Simulation summary

DFT-r2SCAN gives an O atom (bonded to 2 In and 1 Ga at 1.79 to 2.19 Å) in amorphous InGaZnO4 (cooled at 3 K/ps) (defect-free, quenched sample 7) (remark: such values missed their lab check; a learned potential made the glass) an oxygen-17 quadrupolar coupling C_Q of 4.84 MHz and an asymmetry ηQ of the quadrupole coupling tensor of 0.72.